Computed values

With RPA@r2SCAN, we obtain for Au3N (gold nitride) (Pm-3m, #221) a ΔHf of 0.93 eV atom⁻¹.
Calculations on Al7P5Sb2 (R3m, #160) with r2SCAN+SOC (remark: doubtful: the gap is so narrow that the bands may be inverted) yield a hole conductivity effective mass (directional harmonic mean) of 0.265 m0.
Calculations on SiGe8C (R3m, #160) with PBEsol yield a V/N of 20.3 Å3/atom.
With PET-OMat-S (machine-learned potential), we obtain for intermetallic MgTi2Pt2 (Immm, #71) (remark: without LO-TO splitting) a highest optical phonon frequency at Γ of 371 1/cm.
Calculations on BaMoF6 (barium molybdenum fluoride) (R-3m, #166) with WC (remark: without LO-TO splitting) yield a highest optical phonon frequency at Γ of 615 1/cm.
Calculations on IrCoSi2 (iridium cobalt silicide) (P2_1, #4) with MACE-MPA-0 (machine-learned potential) yield a V/N of 12.1 Å3/atom.
Calculations on Pb3SnS4 (lead tin sulfide) (R-3m, #166) (biaxially strained by +1.2% in the (0001) plane) with r2SCAN yield a wavenumber of the lowest-lying optical phonon at the Brillouin zone centre (negative if imaginary) of -59.60 1/cm.
With r2SCAN, we obtain for ordered Sc0.5Al0.5N (P4/mmm, #123) (biaxially strained by +1.2% in the (001) plane) a V/N of 10.2 Å3/atom.
Calculations on AlB2P3 (P3m1) (+1.5% uniaxial strain along [0001]) with PBEsol yield a wavenumber of the lowest-lying optical phonon at the Brillouin zone centre (negative if imaginary) of 112.1 1/cm.
With PET-MAD-S 1.6 (machine-learned potential), we obtain for SrO2 (strontium oxide) (Cmcm, #63) (uniaxial strain ε = +1.5% along [001]) (remark: doubtful: it relaxed to a cell whose proportions differ from the given one's by over 8%) an energy difference ΔE with respect to the unstrained lattice of 1.918 meV atom⁻¹ and a σ (uniaxial, tension positive) of 2.350 GPa.
Calculations on MgLu2CoO6 (magnesium lutetium cobalt oxide) (R-3, #148) with PBEsol (remark: without LO-TO splitting) yield a highest optical phonon frequency at Γ of 691 1/cm.
Calculations on chalcopyrite CdSnSb2 (biaxially strained by +1.2% in the (100) plane) with r2SCAN yield a V/N of 35.3 Å3/atom.